| crystal | space group | functional | remark | surface formation energy [J m-2] |
|---|---|---|---|---|
| (001)-oriented barium pentatitanate surface | P21/c | DFT (r2SCAN) | perhaps lowered by a distortion | 0.9 |